Computed values

PBEsol predicts that Ca/Si co-doped rocksalt Al0.67Sc0.33N with 8.33% Ca and 8.33% Si on the cation sites (cell and ions relaxed to zero stress, single Al24Sc16Si4Ca4N48 SQS cell) (remark: the same calculation in r2SCAN+rVV10 missed its lab check) has an energy relative to the wurtzite phase of 99.4 meV per formula unit. LDA predicts that layered hexagonal (held flat) GaN with Cr on 16.7% of the cation sites (stress-free, one quasi-random Ga40Cr8N48 cell) (remark: not checked against measurements) has an energy relative to the wurtzite phase of 347.4 meV per formula unit. PBEsol gives gallium and yttrium co-doped zinc blende AlN, 12.5 at.% Ga and 12.5 at.% Y on the cation sublattice (cell and ions relaxed to zero stress, single Al36Ga6Y6N48 SQS cell) (remark: not checked against measurements) an energy relative to the wurtzite phase of 44.1 meV per formula unit. LDA gives zinc blende ZnO with Na on 4.17% of the cation sites and compensating vacancies on 2.08% of the O sites (stress-free, one quasi-random Zn46Na2O47 cell) (remark: not checked against measurements) an energy relative to the wurtzite phase of 14.8 meV per formula unit.